1. Sr$_3$PrRhO$_6$ in R-3c: r2SCAN m* of holes parallel to the (001) plane 4.3 mₑ, effective mass of holes in the c direction 3.2 mₑ